DFT results

Task: estimate the DD-r2SCAN result for interstitial Fe paired with a substitutional Al impurity in c-Si (most favourable atomic arrangement for each defect charge).
Answer: minimum principal component of the elastic dipole tensor for q = 0 (positive = expansive) 4.1 eV, middle principal value of the elastic dipole tensor Pij at q = 0 (positive = expands the crystal) 4.9 eV and largest principal value of the elastic dipole tensor in charge state 0 (positive for lattice expansion) 6.6 eV

Q: What does DD-r2SCAN give for Ta substituting for Si in 4H-CSi in P63mc (most favourable atomic arrangement for each defect charge) (remark: not checked against measurements)?
A: The lowest diagonal component of the elastic dipole tensor in its principal axes, for charge state -1 and a Fermi level at the valence band edge (positive if it swells the crystal) is 8.6 eV, the median eigenvalue of Pij for q = -1 and EF = Ev (positive = lattice expansion) is 16.6 eV and the largest eigenvalue of the defect force-dipole tensor at charge -1, with the Fermi level at the valence band edge (positive when the defect expands the lattice) is 16.6 eV.

Q: What does DD-r2SCAN give for Mo substituting for Al in 2H-AlN (most favourable atomic arrangement for each defect charge) (remark: not checked against measurements)?
A: The lowest diagonal component of the elastic dipole tensor in its principal axes, for charge state -1 and a Fermi level at the valence band edge (positive if it swells the crystal) is 3.8 eV, the median eigenvalue of Pij for q = -1 and EF = Ev (positive = lattice expansion) is 17.5 eV and the largest eigenvalue of the defect force-dipole tensor at charge -1, with the Fermi level at the valence band edge (positive when the defect expands the lattice) is 20.3 eV.

Task: estimate the HSE06 result for W on Hf's site in monoclinic HfO2 in P21/c (in its lowest form at each charge) (remark: the supercell may bias an open shell's anisotropy; not checked against measurements).
Answer: lowest diagonal component of the elastic dipole tensor in its principal axes, for charge state +1 and a Fermi level at the valence band edge (positive if it swells the crystal) -10.1 eV, median eigenvalue of Pij for q = +1 and EF = Ev (positive = lattice expansion) -5.1 eV and largest eigenvalue of the defect force-dipole tensor at charge +1, with the Fermi level at the valence band edge (positive when the defect expands the lattice) -3.0 eV

Q: What does DD-r2SCAN give for Ag substituting for Ga in wurtzite GaN in P63mc (most favourable atomic arrangement for each defect charge) (remark: not checked against measurements)?
A: The lowest diagonal component of the elastic dipole tensor in its principal axes, for charge state -1 and a Fermi level at the valence band edge (positive if it swells the crystal) is 8.7 eV, the median eigenvalue of Pij for q = -1 and EF = Ev (positive = lattice expansion) is 11.5 eV and the largest eigenvalue of the defect force-dipole tensor at charge -1, with the Fermi level at the valence band edge (positive when the defect expands the lattice) is 11.5 eV.

Q: What does DD-r2SCAN give for Ir on Si's site in alpha-quartz SiO2 in P3221 (in its lowest form at each charge) (remark: not checked against measurements)?
A: The lowest diagonal component of the elastic dipole tensor in its principal axes, for charge state +1 and a Fermi level at the valence band edge (positive if it swells the crystal) is -5.8 eV, the median eigenvalue of Pij for q = +1 and EF = Ev (positive = lattice expansion) is 1.9 eV and the largest eigenvalue of the defect force-dipole tensor at charge +1, with the Fermi level at the valence band edge (positive when the defect expands the lattice) is 3.2 eV.